Computed values

PBEsol ΔSCF on r2SCAN geometries predicts that P(Ge)-Hf(Ge) in alpha-quartz GeO2 (P3121, #152) (charge +1, atom: O with 1 P at 1.52 Å and 1 Hf at 2.01 Å, 1.5 Å from the defect) (remark: such values missed their lab check) has an O 1s binding energy shift with respect to the pristine bulk of 1.47 eV. RPBE predicts that S diffusion along the Σ5 (310)[001] symmetric tilt grain boundary in fcc Ir (remark: the same calculation in r2SCAN missed its lab check) has a segregation energy referenced to the solute's lowest-energy site in bulk Ir (negative values favor segregation) of -1.80 eV. r2SCAN+rVV10 gives a loss peak (mostly the O-H stretch of hydrogen-bonded OH bonded to Si) in the infrared difference spectrum (after less before, reacting groups only, field normal to the surface, 20 cm-1 line width) of the step O-H* + SiMe3(NMe2) → O-SiMe3* + HNMe2 on β-Si3N4(0001) with surface densities of 6.0 nm⁻² for OH and 6.0 nm⁻² for NH (1.5 nm² supercell) (remark: not checked against measurements; the product may have lower forms) a lost infrared intensity, normalised to one cell and quoted for a single line of matching height of 8.4 km/mol. ωB97X-D3(BJ) predicts that gaseous SbH(tBu)2⁻ (doublet, anion of: bis(tert-butyl)hydridoantimony) (remark: the ion is at best metastable) has a ZPVE of 6.702 eV. DD-r2SCAN gives the Tc(Ti) defect in rutile O2Ti (spin magnetic moments of 3 and 2 μB in charge states 0 and -1, respectively) (remark: depends on the cell's size) a total mass-weighted distortion ΔQ (0/-1) of 2.14 amu^½ Å and a maximum atomic displacement between charge states 0 and -1 of 0.15 angstrom. TASK on r2SCAN geometries gives Sc-substituted R3m InGaZnO4 (Ga-site fraction 6.25%, dopant density 7.7×10²⁰ cm⁻³) (non-SOC calculation, crystal with distinct Ga and Zn layers, ordered array of charge-neutral dopants, undoped lattice constants from r2SCAN) (remark: not checked against measurements) an electron–dopant scattering potential (rms matrix element × cell volume) for states 0.60 Å⁻¹ apart and 1.09 eV from the band edge of 64 eV Å³. r2SCAN meta-GGA predicts that interstitial molecular O2 in amorphous In-Ga-Zn-O with In:Ga:Zn of 1:2:1 (remark: a learned potential made the glass; not checked against measurements; it may sooner change its charge at most sites; a lower hop is often missed; one hop doesn't show how mobile it is; the sites that gave a value needn't be typical) has an O2 migration barrier standard deviation (lowest single hop per site, over sites next to voids, defect charge 0) of 0.93 eV. RPBE predicts that rhombohedral Ga2O3 (R-3c, #167) (corundum phase) has a unit-cell parameter a of 5.102 angstrom and a lattice parameter c of 13.761 angstrom. In experiments on it, a = 4.979, c = 13.429 Å (α (corundum type), 297 K, X-ray diffraction). r2SCAN + T-matrix gives C on Ge's site in diamond-cubic Ge (Fd-3m) (neutral) (remark: not checked against measurements) a lowest resonant phonon-scattering frequency, sharp or broad, from the scattering phase shifts of 3.8 THz. r2SCAN meta-GGA gives a Ga atom (bonded to 4 O; 3.32 Å from the defect) at an O vacancy holding one H (charge +1; as H on metal; the missing O was bonded to 4 Zn; nearest metals Zn at 2.0 Å, Zn at 2.0 Å, Zn at 2.9 Å, Zn at 2.9 Å and Zn at 3.3 Å) in amorphous In-Ga-Zn oxide (In:Ga:Zn = 1:3:6) (remark: such values missed their lab check; a learned potential made the glass) a nuclear quadrupole coupling constant C_Q of ⁷¹Ga of 17.8 MHz and an EFG asymmetry parameter η of 0.21. ωB97M-V/SMD//B3LYP-D4 gives oxidation of the Si-C bond of Si(OH)F2-CH3 (model cluster, low-k organosilicate) by aqueous HO2⁻ (1 M etchant, +3 explicit H2O, multi-step oxidation) (remark: this method missed its lab check; probably too high, as this functional overestimates saddles with a long O-O bond) a Gibbs energy of activation at 25 °C taken as the largest increase from the reactants or any preceding minimum of 117.0 kJ mol⁻¹, a per-bond log10 TST rate (rate in s⁻¹) for 1 M etchant at T = 25 °C of -7.7 and a dilute-limit log k at 25 °C (k = second-order Eyring rate constant per bond in M⁻¹ s⁻¹) of -4.3. DD-r2SCAN predicts that the Bi(La) defect in hexagonal La2O3 (P-3m1, #164) (spin magnetic moments of 0 and 1 μB in charge states +2 and +1, respectively) (remark: one charge is never the lowest (negative U); such values missed their lab check) has a vertical transition energy for radiative electron capture, initial charge state +2 of 2.05 eV and a vertical photoionization energy for electron emission from charge state +1 of 5.76 eV.